atomic Br adsorbed on Mo(110) precovered with 8.9 C per nm², 1.12 nm² cell; rev-vdW-DF2 (remark: this method missed its lab check on clean surfaces; the surface itself rearranges; the layer rearranges into a lower form than its reference; the layer has a lower arrangement that the search missed; may include a further rebuilding of the surface); binding energy to the surface (negative if bound): -4.17 eV; change in adsorption energy relative to the clean surface (positive = weaker binding): -0.12 eV
MoTe2 (space group P21/m), r2SCAN structure, axes b < a < c; LAK + Boltzmann transport with a constant relaxation time (remark: the same calculation in r2SCAN missed its lab check on Hall coefficients for a constant mean free path; without dispersion, so weakly bound layers or chains may lie too far apart; its Fermi surface is small, so slight doping could change this greatly; so anisotropic that a polycrystal's value can lie far from the mean); ordinary RH at 295 K (low-field limit, directional average, negative if electron-like): -111 ×10⁻¹⁰ m³/C
organosilicate glass (SiCOH) with two methyl groups to three Si (modelled as Si27C18O45H54), reaction Si-CH3 + HBr → Si-Br + CH4 of one molecule with one Si-CH3 bond, at one 1.85 Å bond picked for a low product, with the attacked Si bonded to 3 O and 1 C, and the leaving C to 3 H and 1 Si at angles of 111°, 111° and 111° to the bond; r2SCAN on r2SCAN+rVV10 geometries (remark: barely checked against measurements; the glass is a bond-switching model; probably about 0.2 eV too low, to judge by coupled cluster on molecules); reaction barrier measured from the free molecule and the empty glass: 1.78 eV; E_act with respect to the molecule's most favorable state next to the bond: 1.61 eV
Al3Ir (space group P63/mmc), Al-Ir divacancy; RPBE + transition-state theory with r2SCAN vibrations (remark: the same calculation in r2SCAN missed its lab check on diffusion in compounds; a lower path may exist; the crystal distorts easily, so it may depend on the cell); log10 of the defect diffusivity in the basal plane in cm²/s at 300 °C: -25.3
Si40O70 model of amorphous SiOₓ with x = 1.75, reaction Si-Si + HF → Si-F + H-Si of one molecule with one Si-Si bond, at one 2.38 Å bond picked as typical, with the attacked Si bonded to 3 O and 1 Si, and the leaving Si to 3 O and 1 Si at angles of 109°, 110° and 117° to the bond; PBE0-D3(BJ) on r2SCAN+rVV10 geometries (remark: the glass is a bond-switching model); calculated Eg (Γ point, unreacted cell without the molecule): 6.37 eV; calculated band gap Eg of the simulation cell (Γ point, pre-reactive complex): 6.38 eV; calculated Eg (Γ point, TS): 6.39 eV; calculated Γ-point band gap of the product supercell: 6.50 eV
diamond cubic Si (space group Fd-3m), C on Si's site next to Zn on Si's site, charge 0, spin 1, about C3v symmetry, nucleus: Si with 4 Si at 2.35 to 2.37 Å, 2.35 Å from the atom with the most spin, mean of 6 alike; r2SCAN on HSE06 geometries; site spin magnetisation (Voronoi-cell integration): 0.040 electrons
a Si dangling bond (backed by two C and one N) near the interface of nitrided SiO2 on 4H-SiC(11-20), 0.6 Å into the 4H-SiC from interface 1, total charge 0, reaction: Si• + NH3 → Si-NH2 + H; r2SCAN + harmonic transition-state theory (remark: one path at one site in one model; the bonds that change differ from those named; only H's modes are counted; no tunnelling; not checked against measurements); KIE (kH/kD) of the forward reaction at 125 °C: 7.6; KIE (kH/kD) of the forward reaction at 400 °C: 3.2; kr,H/kr,D at 125 °C: 1.2; kr,H/kr,D at 400 °C: 1.3
reaction AlH(N(CH3)2)2* → AlH(N(CH3)2)* + N(CH3)2* on Al/Rh-terminated RhAl(110); r2SCAN+rVV10//rev-vdW-DF2 (remark: the same calculation in rev-vdW-DF2 missed its lab check); energy barrier for the surface reaction from the adsorbed initial state: 0.83 eV; apparent activation energy relative to the gas-phase reactant: -2.86 eV
gaseous AlS⁺, triplet, cation of: aluminium monosulfide; ωB97M-V//ωB97X-D3(BJ) (remark: the singlet is spin-contaminated, so the true gap is probably about twice this); singlet–triplet electronic energy gap (ES − ET): 0.14 eV
Ni(acac) adsorbed on Al/Ni-terminated NiAl(110) precovered with 12.8 Al per nm², 0.94 nm² cell, acac: acetylacetonate; optB88-vdW//rev-vdW-DF2 (remark: the same calculation in rev-vdW-DF2 missed its lab check on clean surfaces; an adsorbed state may be short-lived); E_f (vs. Ni(s), CH4(g), H2O(g), H2(g)): 2.69 eV
O-site N dopant in amorphous InGaZnO (In/Ga/Zn = 1/1/2), Fermi level at the conduction band minimum, against ½N2 and ½O2; DD-PBE0 (remark: a learned potential made the glass; not checked against measurements, and a related check on crystals missed; a single hole may be bound too weakly); standard deviation of the formation energy over sites, charge state 0: 0.20 eV
a-SiO2 (4.1 Si-CH3/nm²), etch step (*O)2Si(CH3)2 + HCl(g) → (*O)2SiCl(CH3) + CH4(g) (HCl replacing CH3), at the Si that starts bonded to O at 1.64, O at 1.65, C at 1.84 and C at 1.85 Å, whose 1.84 Å bond breaks, 1.45 nm² cell; r2SCAN+rVV10 (remark: one patch of a glass that a learned potential made; one site of one small amorphous model); barrier ZPE correction (referenced to the adsorbed initial state): 0.05 eV; ΔE_ZPE of the transition state vs. separated reactants: 0.09 eV; zero-point vibrational energy (ZPVE) correction to the pre-reaction adsorption energy: 0.04 eV
Sc dopant on the Hf site at the 180° (010) domain wall in orthorhombic Pca2_1 Hf0.5Zr0.5O2, with the tetragonal pattern kept and the polar layers in register, cations ordered in planes that alternate along c, charge -1, defect at (0, 0, 0) of the non-polar parent's cell, one defect per 53 Å² of wall, wall moving with oxygen staying in its cation tetrahedron; r2SCAN on r2SCAN+rVV10 geometries (remark: not checked against measurements); energy barrier for moving the defect-free domain wall over the same wall area: 0.158 eV
gaseous CoCp(PH3), name: (cyclopentadienyl)(phosphine)cobalt; ωB97M-V//ωB97X-D3(BJ); Co 3d contribution to the orbital occupied by the extra electron at the optimized anion geometry: 62 %; Co 4s contribution to the orbital occupied by the extra electron at the optimized anion geometry: 14 %; C 2p contribution to the orbital occupied by the extra electron at the optimized anion geometry: 6 %; H 1s contribution to the orbital occupied by the extra electron at the optimized anion geometry: 5 %; P 3p contribution to the orbital occupied by the extra electron at the optimized anion geometry: 5 %; proportion of the added electron's orbital lying outside the occupied shells of the free atoms at the optimized anion geometry: 8 %
SrTiO3 (perovskite, 8 f.u. cell, 4 Ca in place of Sr), one quasi-random cell, (001) film clamped to the lattice of SrVO3, space group Pm; PBEsol (remark: not checked against measurements; for one orientation of the dopants); min. optical phonon freq. at Γ (40 atoms/cell, no NAC): 38 cm-1; frequency of the highest zone-center optical mode (40 atoms per cell, no LO/TO splitting): 829 cm-1
CHCO on Rh(111); RPBE//rev-vdW-DF2 (remark: the same calculation in rev-vdW-DF2 missed its lab check); ΔE_form with CH4, H2O and H2 gases as the energy reference: 3.26 eV